BaZr(BO3)2 (space group R-3c, no. 167), gap: G0W0
functional: r2SCAN with the gap of G0W0 from r2SCAN, with independent particles
highest principal long-wave refractive index: 1.74
energy of the single oscillator that stands for its dispersion: 12.6 eV

Ra4ZrTi3O12 (space group I4mm)
functional: r2SCAN with the gap of HSE06, with independent particles
highest principal long-wave refractive index: 2.18
energy of the single oscillator that stands for its dispersion: 7.9 eV

monoclinic LaTaO4
functional: r2SCAN with the gap of HSE06, with independent particles
highest principal long-wave refractive index: 2.11
energy of the single oscillator that stands for its dispersion: 9.2 eV

BaCaPb (space group Pnma)
functional: r2SCAN+rVV10 with the gap of HSE06, with independent particles
highest principal long-wave refractive index: 3.99
energy of the single oscillator that stands for its dispersion: 1.5 eV

In2(CN2)3 (space group R-3c, no. 167)
functional: r2SCAN with the gap of HSE06, with independent particles
highest principal long-wave refractive index: 2.38
energy of the single oscillator that stands for its dispersion: 6.9 eV

Zn2GeO4 (space group R-3), gap: G0W0
functional: r2SCAN with the gap of G0W0 from r2SCAN, with independent particles
highest principal long-wave refractive index: 1.72
energy of the single oscillator that stands for its dispersion: 10.9 eV

Li3MoN3 (space group Cmc2_1, no. 36)
functional: r2SCAN with the gap of HSE06, with independent particles
highest principal long-wave refractive index: 2.39
energy of the single oscillator that stands for its dispersion: 6.0 eV

Zn4TeSe3 (space group R3m)
functional: r2SCAN+rVV10 with the gap of HSE06, with independent particles
highest principal long-wave refractive index: 2.56
energy of the single oscillator that stands for its dispersion: 5.5 eV

Rb2Mg2Si2O7 (space group P-31m)
functional: r2SCAN with the gap of HSE06, with independent particles
highest principal long-wave refractive index: 1.69
energy of the single oscillator that stands for its dispersion: 13.7 eV

Sr6ZrO8 (space group Fm-3m)
functional: r2SCAN with the gap of HSE06, with independent particles
highest principal long-wave refractive index: 1.81
energy of the single oscillator that stands for its dispersion: 9.8 eV

NaTaN2 (space group Fd-3m, no. 227)
functional: r2SCAN with the gap of HSE06, with independent particles
highest principal long-wave refractive index: 3.05
energy of the single oscillator that stands for its dispersion: 3.3 eV

MgCdO2 (space group R-3m)
functional: r2SCAN with the gap of HSE06, with independent particles
highest principal long-wave refractive index: 2.03
energy of the single oscillator that stands for its dispersion: 7.8 eV

Ru2Ge3 (space group Pbcn)
functional: r2SCAN with the gap of HSE06, with independent particles
highest principal long-wave refractive index: 4.73
energy of the single oscillator that stands for its dispersion: 3.0 eV

Ba2InNbO6 (space group Fm-3m, no. 225)
functional: r2SCAN with the gap of HSE06, with independent particles
highest principal long-wave refractive index: 2.07
energy of the single oscillator that stands for its dispersion: 9.1 eV

RbCa2Nb3O10 (space group P4/mmm)
functional: r2SCAN with the gap of HSE06, with independent particles
highest principal long-wave refractive index: 2.05
energy of the single oscillator that stands for its dispersion: 8.6 eV

CaGeTe2 (space group Pm, no. 6)
functional: r2SCAN with the gap of HSE06, with independent particles
highest principal long-wave refractive index: 3.75
energy of the single oscillator that stands for its dispersion: 2.5 eV

Ca4TiSn3Si4O20 (space group P-1, no. 2)
functional: r2SCAN with the gap of HSE06, with independent particles
highest principal long-wave refractive index: 1.80
energy of the single oscillator that stands for its dispersion: 10.8 eV

CaMg2As2 (space group P-3m1, no. 164)
functional: r2SCAN with the gap of HSE06, with independent particles
highest principal long-wave refractive index: 2.84
energy of the single oscillator that stands for its dispersion: 4.4 eV

Ag4GeTe4 (space group P2_1/c, no. 14)
functional: r2SCAN with the gap of HSE06, with independent particles
highest principal long-wave refractive index: 3.35
energy of the single oscillator that stands for its dispersion: 2.5 eV

Tl2BaSnTe4 (space group I-42m, no. 121)
functional: r2SCAN with the gap of HSE06, with independent particles
highest principal long-wave refractive index: 3.21
energy of the single oscillator that stands for its dispersion: 3.3 eV

Sr3Sc4O9 (space group R3, no. 146)
functional: r2SCAN with the gap of HSE06, with independent particles
highest principal long-wave refractive index: 1.97
energy of the single oscillator that stands for its dispersion: 9.2 eV

Cd4BeTe5 (space group I-4, no. 82)
functional: r2SCAN+rVV10 with the gap of HSE06, with independent particles
highest principal long-wave refractive index: 2.70
energy of the single oscillator that stands for its dispersion: 4.7 eV

Na4Sr2TiAs4 (space group Cmc2_1, no. 36)
functional: r2SCAN with the gap of HSE06, with independent particles
highest principal long-wave refractive index: 2.66
energy of the single oscillator that stands for its dispersion: 3.9 eV

BaSnS3 (space group Pnma, no. 62)
functional: r2SCAN+rVV10 with the gap of HSE06, with independent particles
highest principal long-wave refractive index: 2.62
energy of the single oscillator that stands for its dispersion: 5.3 eV